[r2SCAN shifted to the HSE06 gap] Cu₇BiO₁₂ in Im-3, #204: refractive index at long wavelengths = 3.79, electronic permittivity = 14.3, refractive index at 589 nm = 7.00, onset of direct absorption at 1 per μm = 1.97 eV, calculated onset above band gap = 0.17 eV, onset of direct absorption at 10 per μm = 2.01 eV